Relaxed structures from a DFT study of the reaction CH3* → CH2* + H* on Si-terminated PtSi(011) (axes b < a < c) precovered with 3.8 CH3 per nm²

They can include metastable forms and reference structures, such as a clean host or a free molecule. Learned potentials proposed many of the starting structures, and made any amorphous part.

A slab (C6H18Pt48Si48), relaxed in rev-vdW-DF2 with the first 48 atoms held:
120
Lattice="13.2958 0 0 -5.9615 11.8844 0 0 0 25" pbc="T T F"
Si 6.135 1.099 6
Si 12.101 1.52 6
Si 1.321 4.07 6
Si 7.286 4.491 6
Si -3.494 7.041 6
Si 2.472 7.462 6
Si 4.988 10.012 6
Si -2.342 10.433 6
Pt 3.877 0.831 6.859
Pt 8.06 2.352 6.859
Pt -0.938 3.802 6.859
Pt 3.245 5.323 6.859
Pt 7.544 6.773 6.859
Pt -1.569 8.294 6.859
Pt 2.729 9.744 6.859
Pt 6.912 11.265 6.859
Pt 10.164 0.376 7.21
Pt 1.167 1.826 7.21
Pt 5.35 3.347 7.21
Pt 9.648 4.797 7.21
Pt 0.535 6.318 7.21
Pt 4.834 7.768 7.21
Pt -4.279 9.289 7.21
Pt 0.019 10.739 7.21
Si 7.906 0.108 8.069
Si 10.422 2.658 8.069
Si 3.091 3.079 8.069
Si 5.607 5.629 8.069
Si -1.723 6.051 8.069
Si 0.793 8.601 8.069
Si 6.758 9.022 8.069
Si -4.021 11.572 8.069
Si 4.608 0.151 9.099
Si 7.124 2.701 9.099
Si -0.206 3.122 9.099
Si 2.31 5.672 9.099
Si 8.275 6.093 9.099
Si -2.505 8.643 9.099
Si 3.461 9.065 9.099
Si 5.977 11.615 9.099
Pt 0.567 0.984 9.958
Pt 4.866 2.433 9.958
Pt 9.049 3.955 9.958
Pt 0.051 5.405 9.958
Pt 4.234 6.926 9.958
Pt 8.533 8.376 9.958
Pt -0.58 9.897 9.958
Pt 3.719 11.347 9.958
Pt 6.943 0.472 10.255
Pt 11.179 1.962 10.266
Pt 2.123 3.449 10.27
Pt 6.367 4.929 10.265
Pt -2.691 6.419 10.271
Pt 1.549 7.9 10.264
Pt 5.797 9.384 10.257
Pt -3.266 10.873 10.267
Si 2.844 1.302 11.075
Si 8.942 1.629 11.096
Si -1.968 4.274 11.08
Si 4.122 4.619 11.082
Si 6.516 7.24 11.115
Si -0.692 7.589 11.079
Si 1.699 10.212 11.11
Si 7.796 10.54 11.092
Si -0.459 1.204 12.299
Si 5.483 1.648 12.294
Si 8.019 4.19 12.304
Si 0.685 4.602 12.3
Si 3.195 7.15 12.295
Si 9.164 7.578 12.29
Si -1.616 10.11 12.289
Si 4.332 10.566 12.285
Pt 5.171 8.355 13.006
Pt 0.355 11.328 13.018
Pt 10.499 0.977 13.098
Pt 1.526 2.398 13.065
Pt 5.681 3.949 13.068
Pt 10.008 5.37 13.055
Pt 0.863 6.912 13.061
Pt -3.943 9.881 13.1
Pt 6.65 10.791 13.147
Pt 3.543 0.41 13.157
Pt 7.8 1.882 13.156
Pt -1.264 3.383 13.163
Pt 2.997 4.854 13.162
Pt 7.224 6.365 13.221
Pt -1.819 7.825 13.155
Pt 2.4 9.333 13.211
Si 1.27 0.157 14.128
Si 3.777 2.712 14.135
Si 9.754 3.136 14.128
Si -1.031 5.685 14.134
Si 4.941 6.114 14.124
Si 7.448 8.647 14.139
Si 0.125 9.078 14.126
Si 2.627 11.616 14.146
C 0.872 0.32 15.964
C 4.125 2.475 15.982
C 9.362 3.306 15.965
C -0.687 5.449 15.982
C 4.575 6.373 15.956
C -0.234 9.327 15.96
H -0.094 0.829 16.093
H 8.436 3.885 16.096
H 3.595 6.858 16.075
H -1.234 9.767 16.088
H 5.125 2.862 16.226
H -0.627 4.381 16.237
H 0.269 5.923 16.25
H 4.088 1.411 16.257
H 9.228 2.309 16.412
H 5.349 7.019 16.397
H 0.517 10.006 16.392
H -5.15 11.205 16.421
H 1.652 0.905 16.474
H 10.18 3.827 16.483
H 4.564 5.409 16.487
H -0.199 8.366 16.494
H 3.373 3.023 16.572
H -1.495 5.913 16.569
